{"formula": "Ni2Si", "sg": "Pnma", "case": "Cl randomly substituted for Si, 6.2 defects per 100 lattice sites, i.e. 19% of the Si sublattice", "xc": "LDA on PBEsol geometries", "remark": "many defects may have changed form on relaxing", "density of states at the Fermi level [states/(eV atom)]": 0.49}
{"formula": "tetragonal Hf0.75Zr0.25O2:Si (P42/nmc, Si at 3.12% of cations)", "case": "fully relaxed, single Hf23Zr8SiO64 SQS", "xc": "r²SCAN+rVV10", "remark": "not checked against measurements; the tetragonal cell is distorted, and is tetragonal only on average; the atoms moved further after the cell was relaxed, which leaves some stress", "shortest edge of the pseudocubic cell [Å]": 5.048, "middle edge of the pseudocubic cell [Å]": 5.048, "longest edge of the pseudocubic cell [Å]": 5.186}
{"formula": "the reaction NbH3Cp2(g) + 13/3 SiH2I2(g) → NbSi2(s) + cyclo[CH(SiH3)CHCHCHCH](g) + 5/3 CH3CCH(g) + 4/3 SiI2(g) + 1/2 H2(g) + 6 HI(g)", "xc": "rev-vdW-DF2", "remark": "this method missed its lab check, putting depositions too far uphill", "electronic reaction energy [eV]": 6.89, "reaction free energy with each gas at 1 bar (200 °C) [eV]": 2.99, "reaction free energy with each gas at 1 bar (300 °C) [eV]": 2.24, "reaction free energy with each gas at 1 bar (400 °C) [eV]": 1.49}
{"formula": "Pt atom inserted into amorphous Ru50Ta50", "case": "initially placed in the largest voids and relaxed, averaged over sites", "xc": "PBEsol on r²SCAN geometries", "remark": "the same calculation in r2SCAN missed its lab check; a learned potential made the glass; single hops understate the barrier to diffusion", "barrier of the easiest single hop [eV]": 1.46}
{"formula": "substitutional Ti on the Co sublattice at the Σ9 (221)[1-10] symmetric tilt boundary in fluorite CoSi2", "case": "with 0.79 solute atoms per square nanometre", "xc": "RPBE", "remark": "not checked against measurements", "segregation energy from the same sort of site in bulk CoSi2 (negative if bound) (most stable site) [eV]": -1.96}
{"formula": "NH3-assisted hydrolysis of the Ge-H bond in Ge(SiH3)3-H, a SiGe cluster model, in water", "case": "3 additional explicit water molecules, 1 M etchant, direct pathway without adduct formation", "xc": "ωB97M-V/SMD//B3LYP-D4", "remark": "this method missed its lab check", "Gibbs energy of the reactant complex relative to the separated reactants (25 °C) [kJ/mol]": 25.7, "Gibbs energy of the transition state relative to the separated reactants (Ge-O forms, Ge-H breaks and H transfer, 25 °C) [kJ/mol]": 147.7, "Gibbs energy of the product complex relative to the separated reactants (25 °C) [kJ/mol]": 36.2}
{"formula": "the reaction SiHCl3* → SiHCl2* + Cl* on Si-terminated tetragonal WSi2(112) precovered with 14.5 F per nm²", "case": "1.24 nm² cell", "xc": "r²SCAN+rVV10//rev-vdW-DF2", "remark": "the same calculation in rev-vdW-DF2 missed its lab check on clean surfaces' barriers; the surface itself rearranges; the layer rearranges into a lower form than its reference; the layer has a lower arrangement that the search missed; counts from the reactant's rearranged layer; the top may be too high, as its layer is in a higher form than the reactant's; may include a further rebuilding of the surface; only an estimate, as no saddle converged", "activation barrier from the adsorbed reactant [eV]": 2.66}
{"formula": "amorphous phase of In-Ga-Zn-O with 1:4:1 cation stoichiometry", "case": "O atom (bonded to 1 In and 2 Ga; 2.60 Å from the defect) at an O vacancy holding one H (charge -1; as H on metal; the missing O was bonded to 2 Ga and 1 Zn; nearest metals Zn at 1.6 Å, Ga at 1.7 Å, Ga at 1.9 Å, Ga at 3.2 Å and Ga at 3.2 Å)", "xc": "DFT-r2SCAN", "remark": "not checked against measurements; a learned potential made the glass; metals trap two of the electrons, and in HSE06 such forms are almost never as stable as charge +1; without the cell's charged background, about 0.2 eV higher per unit of positive charge; with the core hole its sign may differ", "initial-state O 1s binding-energy shift (relative to its element's mean in the defect-free film) [eV]": -0.61, "initial-state O 1s binding-energy shift (relative to the same atom without the defect) [eV]": -0.34}
{"formula": "amorphous indium gallium oxide with an atomic In:Ga ratio of 2:1", "case": "O atom (neighbours Ga at 1.95 Å (which has 5 O), In at 2.11 Å (5 O), Ga at 2.17 Å (4 O), In at 2.26 Å (6 O); 2.43 Å from the defect) at an O vacancy with one H 2.8 Å away (charge -1; as H on metal; the missing O was bonded to 2 In and 2 Ga; the metals nearest to the vacant site are In at 1.8 Å, Ga at 1.9 Å, In at 2.2 Å, Ga at 2.5 Å and Ga at 3.6 Å)", "xc": "r²SCAN ΔSCF", "remark": "not checked against measurements; a learned potential made the glass; metals trap two of the electrons, and in HSE06 such forms are almost never as stable as charge +1; includes a lasting rearrangement of the glass; without the cell's charged background, about 0.2 eV higher per unit of positive charge", "core-level O 1s binding-energy shift (relative to its element's mean in the defect-free film) [eV]": -0.19}
{"formula": "amorphous gallium zinc oxide with an atomic Ga:Zn ratio of 5:1", "case": "O atom (neighbours Ga at 1.79 Å (which has 3 O), Ga at 1.82 Å (4 O), Zn at 2.08 Å (5 O); 3.11 Å from the defect) at an O vacancy with one H 2.2 Å away (charge 0; as H on metal; the missing O was bonded to 2 Ga and 1 Zn; the metals nearest to the vacant site are Ga at 1.8 Å, Ga at 2.0 Å, Zn at 2.4 Å, Ga at 3.1 Å and Ga at 3.1 Å)", "xc": "HSE06 on r²SCAN geometries", "remark": "a learned potential made the glass; this form is never the stable one in HSE06", "net s spin on the atom (in its PAW sphere) [electrons]": 0.002, "net p spin on the atom (in its PAW sphere) [electrons]": 0.059}
{"formula": "α-cristobalite SiO2(101) with 4.9 single silanols per nm²", "case": "S atom (in C2H7NSSb; bonded to H and Sb) of the adsorbed product of the step O-Sb(NMe2)2* + H2S → O-Sb(NMe2)(SH)* + HNMe2 (earlier: Sb(NMe2)3 binds at O-H and loses NMe2 as HNMe2), coverage 0.61 per nm²", "xc": "r²SCAN on r²SCAN+rVV10 geometries", "remark": "the product may have lower forms; less sure, as electrons probably drifted into a level that the hole pulls down", "Bader charge of S (with the core hole, counting its charge) [e]": -0.23, "adsorbate's gain of Bader electrons with the core hole (which overstates the charge transfer)": 0.14}
{"formula": "OH-terminated amorphous Al2O3 (7.2 OH nm⁻²)", "case": "C atom (in C12H31MoN4; bonded to 3 H and N; C-N 1.46 Å; one of 3 alike) of reacted Mo(NtBu)2(NMe2)2 (turned into C12H31MoN4 (with H from the slab, on O)), at a coverage of 0.45/nm²", "xc": "PBEsol ΔSCF on r²SCAN+rVV10 geometries", "remark": "not checked against measurements; one small patch, and a learned potential made the glass; the surface is metastable, as it has a lower form; other products may be lower", "core-level C 1s binding-energy shift (relative to C bonded to 3 H and N in gaseous Mo(NtBu)2(NMe2)2) [eV]": -0.21}
{"formula": "complex of one oxygen vacancy and 2 hydrogen atoms near the a-La2O3/a-SiO2 interface", "case": "z = 6.0 Å into amorphous SiO2, with z = 0 at interface 1", "xc": "DFT-HSE06", "remark": "one site in one model; the passivant doesn't stay bonded at the defect; the defect moves or rebonds away from this site; its rebonding leaves an atom further out short of a bond; this method missed its lab check", "isotropic Si-29 hyperfine coupling of the atom with the most spin (charge state +3) [MHz]": -1543.9}
{"formula": "ZrO2 on Si(001) with an interfacial SiO2 layer", "case": "Si atom (bonded to 1 H at 1.58 Å and 3 Si at 2.35 to 2.39 Å; bonded to the added H; 1.9 Å into the Si from the Si/SiO2 interface at the channel's upper face) at interstitial H (charge +1; 0.9 Å into the Si from the Si/SiO2 interface at the channel's upper face) in a stack", "xc": "HSE06 ΔSCF", "remark": "atoms' shifts narrowly missed their lab check; one small model of the interface; the frozen core made Si's shifts 12% too large in test molecules", "core-level Si 2p binding-energy shift (relative to the mean line inside the Si without the defect) [eV]": 1.16}
{"formula": "aqueous cleavage of the Ge-Ge bond of Ge(OH)2-Ge on an edge of a ten-atom cage cut from germanium and capped with H, as on a (100) face (a cluster model of germanium) by F⁻", "case": "3 additional explicit water molecules, 1 M etchant, associative mechanism", "xc": "ωB97M-V/SMD//B3LYP-D4", "remark": "this method missed its lab check", "Gibbs energy of the product complex relative to the separated reactants (25 °C) [kJ/mol]": 59.0}
{"formula": "wurtzite AlN", "case": "substitutional sodium impurity at the aluminum site, charge 0, spin 1, about Cs symmetry, nucleus: N with 4 Al at 1.87 to 1.90 Å, 2.85 Å from the atom with the most spin, mean of 2 alike", "xc": "DFT-HSE06", "isotropic ¹⁴N hyperfine coupling a [MHz]": 1.83, "axial ¹⁴N hyperfine coupling b (A∥ = a + 2b) [MHz]": 1.46, "quadrupole coupling eQVzz/h of ¹⁴N [MHz]": -0.08, "net spin on the atom (in its Voronoi cell) [electrons]": 0.049, "net s spin on the atom (in its PAW sphere) [electrons]": 0.002, "net p spin on the atom (in its PAW sphere) [electrons]": 0.037}
{"formula": "beta-Si3N4", "sg": "P63/m", "case": "Si on N's site next to interstitial H, on the N site with 3 Si neighbours at a mean 1.74 Å, net spin 0 μB at charge 0 and 1 μB at charge -1", "xc": "DFT-r2SCAN", "remark": "one charge is never the lowest (negative U); such energies were too low in their lab check", "vertical photoionization energy (electron release from charge -1) [eV]": 2.47, "vertical emission energy if radiative (hole capture at charge -1) [eV]": 2.51}
{"formula": "monoclinic ZrO2", "sg": "P21/c", "case": "Ti on Zr's site next to a vacancy of O, charge 0, spin 1, on the O site with 3 Zr at a mean 2.09 Å, about C1 symmetry, nucleus: Zr with 6 O at 2.04 to 2.16 Å, 4.14 Å from the atom with the most spin", "xc": "DFT-HSE06", "net spin on the atom (in its Voronoi cell) [electrons]": 0.153, "net s spin on the atom (in its PAW sphere) [electrons]": 0.012, "net p spin on the atom (in its PAW sphere) [electrons]": 0.004, "net d spin on the atom (in its PAW sphere) [electrons]": 0.048, "net f spin on the atom (in its PAW sphere) [electrons]": 0.001}
{"formula": "clean NiSi(010) slab (Miller indices referred to the Pnma cell with b shortest)", "case": "surface Ni atom (bonded to 4 Si, and to N of the adsorbate; 0.4 Å above the adsorbate-free surface's top heavy atom) beside intact adsorbed Hf(NEtMe)4, at a coverage of 0.44/nm²", "xc": "r²SCAN ΔSCF on r²SCAN+rVV10 geometries", "remark": "its lab check passed, but had no case like this; the thin slab distorts; the surface is metastable, as it has a lower form; its calibration, in a metal, may not carry over", "core-level Ni 2p3/2 binding energy (from the Fermi level, calibrated to one measured line) [eV]": 853.10}
{"formula": "reaction of the F⁻ anion with Sn(OH)3–OSn(OH)3 (model compound for SnO2) that cleaves the Sn–O linkage in water", "case": "6 additional explicit waters, etchant concentration 1 mol/L, via initial coordination of the entering group to the metal", "xc": "PBE0-D3(BJ)/SMD//B3LYP-D4", "remark": "this method missed its lab check; no saddle was found, so a constrained structure stands in for it; includes the metal's uptake of water; the metal may hold too few waters; forms with a further bridge, which can be much lower, were left out", "Gibbs energy of the second transition state relative to the separated reactants (Sn-O breaks, 25 °C) [kJ/mol]": -77.6}
{"formula": "Ru(0001), with a quarter layer of O in hcp hollows (2×2)", "case": "band of the bend of CH bonded to two C and Pt (the 2nd highest in wavenumber of 5 such; one mode per cell) at the reacting site after the step Pt(MeCp)Me3 → C9H15Pt* + H* (Pt(MeCp)Me3 dissociates at a C-H bond of the ring's methyl), lateral cell size 1.0 nm²", "xc": "r²SCAN+rVV10", "remark": "the product may have lower forms", "share of the named motion in the band [%]": 58}
{"formula": "rutile (TiO2)", "case": "substitutional chromium impurity at the titanium site, charge +2, atom: Ti with 6 O at 1.84 to 2.22 Å, 3.6 Å from the defect", "xc": "HSE06 ΔSCF on r²SCAN geometries", "remark": "such values missed their lab check, which had only other elements", "core-level Ti 2p binding-energy shift (relative to the perfect crystal) [eV]": -0.16}
{"formula": "Si dangling bond with two Si and one O back bonds near the interface of Si(001) with an Al2O3/SiO2 stack", "case": "0.5 Å into the Si from interface 1, the upper (001) face of Si against SiO2, total charge 0, reaction: Si• + H2 → Si-H + H", "xc": "DFT-r2SCAN", "remark": "one path at one site in one model; the released atom ends up bonded, not free; only H's modes are counted; the same calculation in HSE06 missed its lab check", "zero-point correction to the forward barrier (with hydrogen) [eV]": -0.152, "zero-point correction to the forward barrier (with deuterium) [eV]": -0.108, "zero-point correction to the reverse barrier (with hydrogen) [eV]": -0.153, "zero-point correction to the reverse barrier (with deuterium) [eV]": -0.108, "zero-point correction to the reaction energy (with hydrogen) [eV]": 0.001, "zero-point correction to the reaction energy (with deuterium) [eV]": 0.001}
{"formula": "freestanding (110)-oriented rutile TiO2 (P42/mnm) film 6 cation layers thick", "case": "(2×1) slab cell, clean, 2 Sc-for-Ti substitution and 1 V_O per 38 Å² surface unit cell, dopants in the surface cation plane", "xc": "one-shot HSE06 on r²SCAN+rVV10 orbitals and geometries", "remark": "not checked against measurements; one-shot gaps come out too wide in this compound; the k-mesh can miss a band edge", "electron affinity (face near the dopants) [eV]": 3.69, "electron affinity (far face) [eV]": 4.36, "calculated band gap (counting any surface states) [eV]": 3.89}